First-principles data

1. BH<sub>2</sub> on the (0001) surface of ruthenium precovered with 11.8 fluorine atoms per nm², slab cell with a surface area of 1.02 nm²: rev-vdW-DF2 (remark: this method missed its lab check on clean surfaces) formation energy with BH<sub>3</sub>(g) and H<sub>2</sub>(g) as reference states -1.10 eV, adsorption energy penalty vs. the clean surface (positive = weaker binding) 1.20 eV
2. CH<sub>3</sub>CHCH<sub>3</sub> adsorbed on C54-TiSi<sub>2</sub>(111) with Si termination: optB88-vdW//rev-vdW-DF2 (remark: the same calculation in rev-vdW-DF2 missed its lab check) formation energy with CH<sub>4</sub>(g) and H<sub>2</sub>(g) as reference states 1.40 eV
3. Al(Me-amd) adsorbed on Rh(111), Me-amd: N,N'-dimethylacetamidinate: r2SCAN+rVV10//rev-vdW-DF2 (remark: the same calculation in rev-vdW-DF2 missed its lab check; the slab's lower magnetic state isn't used) reaction energy to form it from solid aluminum and gaseous CH<sub>4</sub>, NH<sub>3</sub> and H<sub>2</sub> 1.75 eV
4. adsorbed cyclo-CH(Si)CHCHCHCH on the Si-terminated (210) surface of TiSi (indexed with b < c < a): rev-vdW-DF2 (remark: this method missed its lab check) formation energy w.r.t. SiH<sub>4</sub>(g) + CH<sub>4</sub>(g) + H<sub>2</sub>(g) 5.27 eV
5. CH2CHCH2 adsorbed on Al/Ni-terminated NiAl(110): optB88-vdW//rev-vdW-DF2 (remark: the same calculation in rev-vdW-DF2 missed its lab check) formation energy with CH<sub>4</sub>(g) and H<sub>2</sub>(g) as reference states 2.88 eV
6. F_i defect in amorphous In-Ga-Zn oxide, cation ratio In:Ga:Zn = 2:1:3, fluoride site at q = -1, bond lengths F–Zn 2.02 and 2.40 Å, F–In 2.14 Å, E<sub>F</sub> at the CBM, referenced to ½F<sub>2</sub>: HSE06 (relaxed in HSE06) (remark: a learned potential made the glass; not checked against measurements; one site in one model) charged-state formation energy (q = -1) -3.30 eV
7. nitrogen substituting for oxygen in amorphous Ga<sub>2</sub>O<sub>3</sub>, at an O site with original Ga–O bond lengths of 1.82, 1.84 and 1.89 Å, E<sub>F</sub> at the CBM, referenced to ½N<sub>2</sub> and ½O<sub>2</sub>: HSE06 (relaxed in HSE06) (remark: a learned potential made the glass; not checked against measurements, and a related check on crystals missed; one site in one model) charged-state formation energy (q = +1) 5.69 eV, charged-state formation energy (q = 0) 4.71 eV, charged-state formation energy (q = -1) 3.23 eV
8. Mo(OH)F4 adsorbed on Mo(110): r2SCAN+rVV10//rev-vdW-DF2 (remark: the same calculation in rev-vdW-DF2 missed its lab check) reaction energy to form it from solid molybdenum and gaseous HF, H<sub>2</sub>O and H<sub>2</sub> -5.51 eV
9. Ir(CH3C(O)CC(CH3)O)(CO)2 adsorbed on Ir(111) precovered with 5.0 O per nm², slab cell with a surface area of 1.61 nm²: RPBE//rev-vdW-DF2 (remark: the same calculation in rev-vdW-DF2 missed its lab check on clean surfaces) reaction energy to form it from solid iridium and gaseous CH<sub>4</sub>, H<sub>2</sub>O and H<sub>2</sub> 10.46 eV, adsorption energy penalty vs. the clean surface (positive = weaker binding) 0.37 eV
10. CH<sub>3</sub>CNCH on the Al/Ir-terminated (110) surface of IrAl: RPBE//rev-vdW-DF2 (remark: the same calculation in rev-vdW-DF2 missed its lab check) formation energy w.r.t. CH<sub>4</sub>(g) + NH<sub>3</sub>(g) + H<sub>2</sub>(g) 4.45 eV
11. nitrogen substituting for oxygen in amorphous In<sub>2</sub>O<sub>3</sub>, at an O site with original In–O bond lengths of 2.09, 2.10 and 2.17 Å, E<sub>F</sub> at the CBM, referenced to ½N<sub>2</sub> and ½O<sub>2</sub>: HISS (remark: a learned potential made the glass; not checked against measurements, and a related check on crystals missed; a single hole may be bound too weakly; one site in one model) charged-state formation energy (q = 0) 4.44 eV
12. interstitial Cl in amorphous In-Zn-O with an In/Zn atomic ratio of 1/5, at a site where it rests at charge -1 as a chloride ion, with Cl bonded to Zn at 2.45 Å, Zn at 2.46 Å, Zn at 2.51 Å, In at 2.73 Å, Fermi level at the conduction band minimum, against ½Cl2: HSE06 (relaxed in HSE06) (remark: a learned potential made the glass; not checked against measurements; one site in one model) charged-state formation energy (q = -1) -0.53 eV
13. an N vacancy near the interface of SiO2 on Si3N4, 5.8 Å into the amorphous Si3N4 from interface 1, at a site bonded to 3 Si, Fermi level at the VBM of amorphous Si3N4, against N2 molecules: DFT-r2SCAN (remark: one site in one model; includes a wider rearrangement of the stack; the carrier is trapped on other atoms nearby; not converged with the cell's size; not checked against measurements) ΔH<sub>f</sub> (q = +2) 3.24 eV
14. Hf(N(CH3)2)2(NH3) adsorbed on Hf/N-terminated HfN(100): r2SCAN+rVV10//rev-vdW-DF2 (remark: the same calculation in rev-vdW-DF2 missed its lab check; the program warned about an electronic state) reaction energy to form it from solid hafnium and gaseous CH<sub>4</sub>, NH<sub>3</sub> and H<sub>2</sub> 0.21 eV
15. CH<sub>3</sub>C(C)CH(ads) on TaSi<sub>2</sub>(10-12) with Si termination: r2SCAN+rVV10//rev-vdW-DF2 (remark: the same calculation in rev-vdW-DF2 missed its lab check) formation energy with CH<sub>4</sub>(g) and H<sub>2</sub>(g) as reference states 3.44 eV
16. single N-for-O substitution in an amorphous oxide with cation composition In:Ga:Zn = 2:2:1, O site, originally CN = 3 with r(O–Ga) = 1.85, 1.86 Å and r(O–In) = 2.25 Å, E<sub>C</sub> − E<sub>F</sub> = 0, w.r.t. ½N<sub>2</sub> and ½O<sub>2</sub>: HSE06 (relaxed in HSE06) (remark: a learned potential made the glass; not checked against measurements, and a related check on crystals missed; one site in one model) charged-state formation energy (q = +1) 5.82 eV, charged-state formation energy (q = 0) 4.64 eV, charged-state formation energy (q = -1) 4.03 eV
17. OH adsorbed on Si-terminated NbSi2(10-12): rev-vdW-DF2 (remark: this method missed its lab check) formation energy with H<sub>2</sub>O(g) and H<sub>2</sub>(g) as reference states -1.25 eV
18. interstitial Cl in amorphous Ga-Zn-O with an Ga/Zn atomic ratio of 5/1, site where it sits as a chloride ion in charge state -1, Cl bonded to two Ga atoms at 2.28 and 2.60 Å, E<sub>F</sub> at the CBM, relative to ½Cl<sub>2</sub>: HISS (remark: a learned potential made the glass; not checked against measurements; one site in one model) charged-state formation energy (q = -1) -1.66 eV
19. N-doped amorphous In-Ga-O (one N_O, In:Ga = 1:1), at an O site originally bonded to Ga at 1.82 Å, In at 2.03 Å, Ga at 2.11 Å, Fermi level at the conduction band minimum, against ½N2 and ½O2: DFT-HSE06 (remark: a learned potential made the glass; not checked against measurements, and a related check on crystals missed; one site in one model; includes a lasting rearrangement of the glass) charged-state formation energy (q = -1) 3.62 eV
20. Zr(CH3NCH2)(N(CH3)2) adsorbed on Si-terminated ZrSi2(021) (axes c < a < b): RPBE//rev-vdW-DF2 (remark: the same calculation in rev-vdW-DF2 missed its lab check) reaction energy to form it from solid zirconium and gaseous CH<sub>4</sub>, NH<sub>3</sub> and H<sub>2</sub> 3.28 eV
21. TiCpNCl2 adsorbed on N/Ti-terminated TiN(100): RPBE//rev-vdW-DF2 (remark: the same calculation in rev-vdW-DF2 missed its lab check) formation energy with Ti(s), CH<sub>4</sub>(g), HCl(g), NH<sub>3</sub>(g) and H<sub>2</sub>(g) as reference species 2.37 eV
22. SiClI/RuSi(110) (CsCl-type, Ru/Si-terminated): RPBE//rev-vdW-DF2 (remark: the same calculation in rev-vdW-DF2 missed its lab check) formation energy relative to HCl(g), SiH<sub>4</sub>(g), HI(g) and H<sub>2</sub>(g) -1.86 eV
23. SiHI on Si-terminated tetragonal MoSi<sub>2</sub>(112): optB88-vdW//rev-vdW-DF2 (remark: the same calculation in rev-vdW-DF2 missed its lab check) formation energy w.r.t. SiH<sub>4</sub>(g) + HI(g) + H<sub>2</sub>(g) -1.54 eV
24. Si vacancy (V_Si) near the interface of SiO<sub>2</sub> with the polar basal faces of 4H-SiC, 6.4 Å into the 4H-SiC from interface 2, the C face, (000-1), of 4H-SiC against SiO2, at a site bonded to 4 C, Fermi level at the VBM of 4H-SiC, against Si: DFT-HSE06 (remark: one site in one model; the defect moves or rebonds away from this site; not checked against measurements) ΔH<sub>f</sub> (q = +2) 4.05 eV, ΔH<sub>f</sub> (q = +1) 5.34 eV
25. Sc(N(CH3)2)2 adsorbed on Al/Sc-terminated Al3Sc(111): r2SCAN+rVV10//rev-vdW-DF2 (remark: the same calculation in rev-vdW-DF2 missed its lab check) reaction energy to form it from solid scandium and gaseous CH<sub>4</sub>, NH<sub>3</sub> and H<sub>2</sub> 1.37 eV
26. Cl-doped amorphous In-Ga-O (one Cl_O, In:Ga = 1:5), O site whose first shell was Ga (1.91, 2.06, 2.07 Å) and In (2.33 Å), electron chemical potential at the CBM, atomic chemical potentials set by ½Cl<sub>2</sub> and ½O<sub>2</sub>: HSE06 (relaxed in HSE06) (remark: a learned potential made the glass; not checked against measurements; one site in one model; includes a lasting rearrangement of the glass) charged-state formation energy (q = +1) 2.11 eV, charged-state formation energy (q = -1) 3.54 eV
27. NiO(Me-amd)/Ni(111), Me-amd: N,N'-dimethylacetamidinate: rev-vdW-DF2 (remark: this method missed its lab check) formation energy with Ni(s), CH<sub>4</sub>(g), NH<sub>3</sub>(g), H<sub>2</sub>O(g) and H<sub>2</sub>(g) as reference species 3.85 eV
28. interstitial O<sub>2</sub> in amorphous In-Ga-O (In:Ga = 3:1), at a site beside a void where it rests at charge 0 as a triplet O2 molecule, with O bonded to In at 2.57 Å, and O bonded to In at 2.47 Å, Fermi level at the conduction band minimum, against O2 gas: HSE06 (relaxed in HSE06) (remark: a learned potential made the glass; not checked against measurements, and a related check on crystals missed; without dispersion; one site in one model) charged-state formation energy (q = 0) 1.68 eV, charged-state formation energy (q = -1) 0.92 eV, charged-state formation energy (q = -2) 0.37 eV
29. Mo<sub>2</sub>N(001) slab (β phase, Mo/N termination) with Mo(NH<sub>2</sub>)Cl<sub>5</sub> adsorbed: rev-vdW-DF2 (remark: this method missed its lab check) reaction energy to form it from solid molybdenum and gaseous HCl, NH<sub>3</sub> and H<sub>2</sub> -6.10 eV
30. interstitial O in loosely packed, low-density amorphous InGaZnO<sub>4</sub> (4.75 g/cm³), at a site where it rests at charge 0 as a peroxide ion, with O bonded to Ga at 1.89 Å, In at 2.15 Å, and O bonded to Zn at 2.05 Å, In at 2.22 Å, Fermi level at the conduction band minimum, against ½O2: DFT-HSE06 (remark: a learned potential made the glass; not checked against measurements, and a related check on crystals missed; a single hole may be bound too weakly; one site in one model; includes a lasting rearrangement of the glass; a lower form of another sort isn't counted) charged-state formation energy (q = -1) 0.30 eV
31. CH<sub>2</sub>C(CH<sub>2</sub>)NC(CH<sub>3</sub>)NC(CH<sub>2</sub>)CH<sub>2</sub> adsorption on Ni-terminated δ-Ni<sub>2</sub>Si(100), axes ordered b < a < c: optB88-vdW//rev-vdW-DF2 (remark: the same calculation in rev-vdW-DF2 missed its lab check) formation energy w.r.t. CH<sub>4</sub>(g) + NH<sub>3</sub>(g) + H<sub>2</sub>(g) 7.36 eV
32. SiF on the Ni/Si-terminated (111) surface of NiSi: r2SCAN+rVV10//rev-vdW-DF2 (remark: the same calculation in rev-vdW-DF2 missed its lab check) formation energy w.r.t. HF(g) + SiH<sub>4</sub>(g) + H<sub>2</sub>(g) -2.28 eV